DFT results

gallium mononitride (GaN), Ca–Mg complex (CaGa–MgGa), charge 0, spin 1, about C1 symmetry, nucleus: Ga with 4 N at 1.92 to 1.96 Å, 4.02 Å from the atom with the most spin by DD-PBE0 on HSE06 geometries => quadrupole coupling eQVzz/h of ⁶⁹Ga 19.5 MHz, net spin on the atom (in its Voronoi cell) -0.007 electrons